r²SCAN gives a neutral vacancy on the Cu sublattice in ScCoCuIn [F-43m, no. 216] (32-site supercell) a DOS within ~0.4 eV of EF of 0.426 states/eV per atom, a degree of spin polarisation around EF of 3.39 % and a largest local magnetic moment (spin contribution) of 1.805 μ_B. GGA-PBEsol gives Sc5SbTe5 [P-1, no. 2] a DOS within ~0.4 eV of EF of 0.414 states/eV per atom. GGA-PBEsol gives RuCo2AlC [P4/mmm, no. 123] a DOS within ~0.4 eV of EF of 0.664 states/eV per atom, a degree of spin polarisation around EF of -15.51 %, a G_Hill of 139.9 GPa, an E_Hill of 355.4 GPa, a single-crystal elastic constant C11 of 484.3 GPa and a single-crystal elastic constant C12 of 135.9 GPa. r²SCAN gives C15 YbFe2 (remark: doubtful) a DOS within ~0.4 eV of EF of 2.383 states/eV per atom.